{"compound": "monoclinic TaNb2S6H3", "space_group": "Cm", "method": "DSH", "theoretical direct band gap [eV]": 2.673}
{"compound": "Nb2VSi2", "space_group": "P4/mbm", "method": "SevenNet-0 (machine-learned potential)", "bulk modulus K [GPa]": 176}